DFT-HSE06 run on Ba3Ru2NiO9 (P-3m1), Re substituting for Ru, 1 in 4 (remark: not the ground state; doubtful: it includes the strain energy of another functional's geometry) finished: substitutional energy = -1.54 eV
PET-MAD-S 1.6 (machine-learned potential) run on YGa2Sb (P4/mmm), Ge substituting for Sb, 1 in 8 finished: substitutional energy = 0.18 eV
PET-OMat-S (machine-learned potential) run on wurtzite zinc telluride, tantalum at the zinc position, 1 in 18 finished: substitutional energy = 3.35 eV
TM run on tetragonal AgZrHf (#107), titanium at the zirconium position, 1 in 9 (remark: doubtful: it includes the strain energy of another functional's geometry) finished: substitutional energy = 0.27 eV
DFT-r2SCAN run on triclinic W3Ta2S8Se2 (#1), vanadium at the tantalum position (site 2 of 2), 1 in 4 (remark: doubtful: it includes the strain energy of another functional's geometry) finished: substitutional energy = 0.71 eV
DFT-HSE06 run on orthorhombic pentatantalum trisilicide (#69), chromium at the silicon position (9-fold site), 1 in 12 finished: substitutional energy = 4.08 eV
DFT-PBEsol run on orthorhombic Si2GeSn (#24), lead at the silicon position (next to 2 Ge and 2 Si), 1 in 16 finished: substitutional energy = 0.73 eV
MS-PBEl run on B2 PdAl (Pm-3m), Bi substituting for Pd, 1 in 16 (remark: doubtful: it includes the strain energy of another functional's geometry) finished: substitutional energy = 4.22 eV
DFT-HSE06 run on monoclinic Zn2Cd3S5 (#8), indium at the cadmium position (site 2 of 3), 1 in 9 (remark: doubtful: it includes the strain energy of another functional's geometry) finished: substitutional energy = 1.29 eV
r2SCAN+SOC run on rhombohedral Hf2Be17 (#166), tantalum at the hafnium position, 1 in 4 finished: substitutional energy = 0.48 eV
DFT-HSE06 run on trigonal HgCdS2 (#156), chlorine at the sulfur position (next to 4 Cd), 1 in 16 (remark: doubtful: it includes the strain energy of another functional's geometry) finished: substitutional energy = 0.46 eV
optB88-vdW run on triclinic Al4Mo (#1), cadmium at the aluminum position (site 2 of 7), 1 in 24 (remark: doubtful: it includes the strain energy of another functional's geometry) finished: substitutional energy = 1.58 eV
optPBE-vdW run on cubic V4MgS8 (#216), phosphorus at the sulfur position (4-fold site), 1 in 32 (remark: doubtful: it includes the strain energy of another functional's geometry) finished: substitutional energy = 2.16 eV
PET-OMat-S (machine-learned potential) run on TaNi6Zn (P-6m2), Al substituting for Zn, 1 in 6 finished: substitutional energy = -1.26 eV
DFT-HSE06 run on triclinic ZrCu2Tl2S4 (#2), phosphorus at the sulfur position (3-fold site), 1 in 12 finished: substitutional energy = 2.23 eV
DFT-HSE06 run on monoclinic Al2Ga6N5P3 (#6), germanium at the phosphorus position (site 1 of 3), 1 in 6 (remark: doubtful: the cell isn't fully relaxed) finished: substitutional energy = 1.94 eV
PET-OMat-S (machine-learned potential) run on hexagonal Ti4PbZnN2 (#187), aluminum at the titanium position (site 2 of 2), 1 in 16 (remark: doubtful: it includes the strain energy of another functional's geometry) finished: substitutional energy = 2.24 eV
rVV10 run on TiPt4Se5Te5 (P3m1), S substituting for Te (site 2 of 5), 1 in 15 finished: substitutional energy = -0.23 eV
MS-B86bl run on trigonal SnGeSe3 (#162), antimony at the tin position, 1 in 6 (remark: doubtful: it includes the strain energy of another functional's geometry) finished: substitutional energy = 0.12 eV
DFT-PBEsol run on triclinic Ge7Si7C2 (#1), oxygen at the carbon position (next to 4 Si), 1 in 4 finished: substitutional energy = -3.37 eV
vdW-DF-cx run on trigonal MoHfCN (#157), bismuth at the molybdenum position (3-fold site), 1 in 9 (remark: doubtful: it includes the strain energy of another functional's geometry) finished: substitutional energy = 2.31 eV
DFT-HSE06 run on BaSr3Sb2O (I4mm), Cl substituting for O, 1 in 5 finished: substitutional energy = 2.77 eV
DFT-HSE06 run on tetragonal perovskite strontium hafnate, tantalum at the strontium position, 1 in 8 (remark: doubtful: it includes the strain energy of another functional's geometry) finished: substitutional energy = 7.15 eV
r2SCAN+rVV10 run on Y6CoCu5 (C2/m), Ni substituting for Cu (site 2 of 3), 1 in 10 finished: substitutional energy = -0.16 eV